r2SCAN run on tetragonal Ti3In intermetallic in I4/mmm, no. 139 finished: theoretical band gap = 0.0 eV
HSE06 run on MoPd5, (10-10) film, about 8 Å thick ({11-20} on the underlying hexagonal axes) finished: theoretical band gap = 0.0 eV
HSE06 run on Y5AuTe4 in I4/m, (001) surface, 9.1 Å film finished: theoretical band gap = 0.0 eV
PBEsol+DMFT run on Rh2In2Sn intermetallic, (10-10) surface slab, about 8 Å thick (on the ordered crystal's own axes), with Ga for the outermost In finished: theoretical band gap = 0.0 eV
optPBE-vdW run on orthorhombic As3Ga5NP in Imm2, no. 44, (100) facet, 7.6 Å film finished: theoretical band gap = 0.2 eV
LDA run on MoRh2Zn in P4/mmm, (110) surface, 7.9 Å film finished: theoretical band gap = 0.0 eV
HSE06 run on tetragonal Mg4In3Ga intermetallic in P4/mmm, no. 123, (110) facet, 6.8 Å film finished: theoretical band gap = 0.0 eV
HISS run on BaVAsO6 in P312, (11-20) surface, 10.0 Å film finished: theoretical band gap = 4.6 eV
r2SCAN run on hexagonal Al6AuCuLa6Si4 in P-62m, no. 189 finished: theoretical band gap = 0.0 eV
LDA run on PbB2Se4 in I422 finished: theoretical band gap = 1.6 eV
r2SCAN run on Pt2SnBi intermetallic, (001) surface slab, about 15 Å thick ({10-10} on the underlying hexagonal axes), with P for the outermost Bi finished: theoretical band gap = 0.0 eV
HSE06 run on hexagonal Mg3Ir2CuIn3 intermetallic in P-62m, no. 189, (10-10) facet, 6.6 Å film finished: theoretical band gap = 0.0 eV
HISS run on rhombohedral AsCdInS in R3m, no. 160, (11-20) facet, 8.5 Å film finished: theoretical band gap = 2.3 eV
PBEsol run on Ta2Fe3Co, (10-10) film, about 12 Å thick (on the ordered crystal's own axes) finished: theoretical band gap = 0.0 eV
HISS run on SnGeSe3 in P21/c finished: theoretical band gap = 1.7 eV
r2SCAN run on monoclinic TaNb6Ru7 intermetallic in C2/m, no. 12, (110) facet, 8.5 Å film finished: theoretical band gap = 0.0 eV
HSE06 run on Sc2Se2Te in Immm, (100) surface, 7.8 Å film finished: theoretical band gap = 1.6 eV
TASK run on orthorhombic sodium lithium telluride NaLiTe in Pnma, no. 62, (010) facet, 9.1 Å film finished: theoretical band gap = 4.3 eV
r2SCAN+rVV10 run on orthorhombic Hf6CoPd2 intermetallic in Amm2, no. 38, (010) facet, 20.6 Å film finished: theoretical band gap = 0.0 eV
PBEsol run on rhombohedral At5K4Na in R-3m, no. 166 finished: theoretical band gap = 2.8 eV
evGW@r2SCAN run on monoclinic S3SbSc in C2/m, no. 12 finished: theoretical band gap = 1.4 eV
HSE06 run on tetragonal strontium palladium zinc germanide SrPdZnGe2 in I-4m2, no. 119, (100) facet, 6.4 Å film finished: theoretical band gap = 0.0 eV
r2SCAN+rVV10 run on ZrMoTe4 in Cm, sheet, 2 layers finished: theoretical band gap = 0.0 eV
HSE06 run on tetragonal Hf2Co2Au intermetallic in P4/mbm, no. 127, (100) facet, 10.4 Å film finished: theoretical band gap = 0.0 eV
PBEsol run on magnesium zinc telluride MgZnTe2, (110) surface slab, about 11 Å thick, with S for the outermost Te finished: theoretical band gap = 1.5 eV
HSE12s run on orthorhombic Ca2PtAu intermetallic in Amm2, no. 38, (010) facet, 3.9 Å film finished: theoretical band gap = 0.0 eV
LDA run on monoclinic AsB4P2Sb in Cm, no. 8, (010) facet, 8.4 Å film finished: theoretical band gap = 0.4 eV
HSE06 run on Sn2SeTe in Pmc21 finished: theoretical band gap = 1.0 eV
HSE06+D3(BJ) run on monoclinic Se5TaTeZr2 in Cm, no. 8 finished: theoretical band gap = 0.0 eV
vdW-DF-cx run on monoclinic F8SiZn2 in C2/m, no. 12, (100) facet, 8.7 Å film finished: theoretical band gap = 4.0 eV
PBEsol run on tetragonal La2Pt2In intermetallic in P4/mbm, no. 127, (100) facet, 3.9 Å film finished: theoretical band gap = 0.0 eV
HSE06 run on BaCaSb in P4/nmm, (101) surface, 12.9 Å film finished: theoretical band gap = 0.0 eV